Simulation summary

According to optB88-vdW//rev-vdW-DF2, SiBr₃Cl* on Si-terminated t-WSi₂(112) (remark: the same calculation in rev-vdW-DF2 missed its lab check on binding energies) has a harmonic free energy of adsorption at 10 Pa and 200 °C of 0.67 eV, a harmonic free energy of adsorption at 10 Pa and 300 °C of 0.93 eV and a harmonic free energy of adsorption at 10 Pa and 400 °C of 1.19 eV.